formula	case	functional	remark	IR intensity per cell summed over both in-plane directions [km/mol]
α-cristobalite SiO₂(101) slab bearing 4.9 single silanols (≡Si-OH) per square nanometer of surface	band of the Zr-O stretch of O bonded to Hf and Zr (mixed with the Hf-O stretch of O bonded to Hf and Zr; one mode per cell) at the reacting site after the step Hf-O-H* + ZrCl4 → Hf-O-ZrCl3* + HCl (earlier: HfCl4 binds at O-H and loses Cl as HCl, then H2O replaces the grafted group's Cl with OH, releasing HCl (three times)), 1.6 nm² supercell	DFT (PBEsol)	not checked against measurements; the product may have lower forms; less sure, as it couples to atoms that were held; rough, from few k-points	47
β-Si₃N₄(0001) surface terminated with 6.0 NH₂ and 6.0 NH per nm²	band of the Si-N stretch of NH2 bonded to Si (mixed with the motion of the slab's own bonds; 5 modes per cell) at the reacting site before the step Mo(CO)6 → Mo(CO)5* + CO, 1.5 nm² supercell	DFT (PBEsol)	not checked against measurements; rough, from few k-points	500